Simulation summary

In₄SbTe₃ [I4/mmm, #139] by r²SCAN+rVV10, harmonic -> lowest zone-centre optical mode frequency calculated with r2SCAN (negative if imaginary) 37 cm-1, highest optical phonon frequency at the Gamma point calculated with r2SCAN without LO/TO splitting 134 cm-1, lowest wavenumber of the cell-doubling phonons calculated with r2SCAN (negative if imaginary) 32 cm-1, wavenumber of the largest imaginary mode at the r²SCAN level (written as negative, 0 if absent) 0 cm-1, maximum phonon frequency (r2SCAN) 134 cm-1, mean phonon wavenumber at the r²SCAN level 87 cm-1
CaZn₂O₃ [Immm, #71] by HSE06 -> calculated minimum direct energy gap 3.61 eV, ρ 5.24 g/cm³, E_compound − E_competing phases 131 meV atom⁻¹
TiOF (titanium(III) oxyfluoride) [Pmmn, #59] by rev-vdW-DF2 -> ρ 3.97 g/cm³, E_compound − E_competing phases 88 meV atom⁻¹, density of states at the Fermi level 0.49 per eV per atom [lab value: TiOF (rutile, P42/mnm): density 4.22 g/cm³ (X-ray density, X-ray cell)]
Pd₅B₂ [C2/c, #15] by r2SCAN -> ρ 10.56 g/cm³, E_compound − E_competing phases 8 meV atom⁻¹, cohesive energy 4.95 eV per atom, density of states at the Fermi level 0.31 per eV per atom [lab value: density 10.684 g/cm³ (X-ray)]
α-V2O5 [Pmmn] by r2SCAN -> static k value 16.6 [lab value: static permittivity 13.84]
Li₂PdIn [F4̄3m, #216] by PBEsol -> G-modulus 23 GPa, elastic modulus 61 GPa
PaBe₁₃ [Fm3̄c, #226] by r2SCAN -> magnetic moment per atom 0.00 μB/atom
wolframite-type scandium orthotantalate by HSE06 -> static k value 21.2